Computed values

| crystal | space group | functional | result |
|---|---|---|---|
| orthorhombic ordered Pd₂Ge₀.₅Si₀.₅ | Pnma | r2SCAN | shortest Pd–Ge bond length 2.42 Å; shortest Pd–Si bond length 2.45 Å |
| rhombohedral Sr₂DyBiO₆ | R-3 | r2SCAN | shortest Bi–O bond length 2.10 Å; shortest Dy–O bond length 2.23 Å; shortest Sr–O bond length 2.51 Å |
| BaPbTeSe | P4/mmm | r2SCAN+rVV10 | shortest Ba–Se bond length 3.26 Å; shortest Pb–Te bond length 3.26 Å |
| monoclinic K₂Ca₂WO₆ | C2/m | r2SCAN | shortest W–O bond length 1.94 Å; shortest Ca–O bond length 2.32 Å; shortest K–O bond length 2.68 Å |